Simulation summary

At the HSE06 level, potassium yttrium ruthenium hydride (KYRuH6) [F-43m] shows a computed max. energy gap near E_F of 3.674 eV and a computed HOMO-LUMO energy gap ΔE_HL of 3.674 eV.

At the HSE06 level, lead iron hafnium oxide (PbFe2HfO6) [Amm2] (remark: not the ground state) shows a computed max. energy gap near E_F of 2.320 eV, a computed HOMO-LUMO energy gap ΔE_HL of 2.320 eV and a maximum local spin moment of 3.960 μ_B.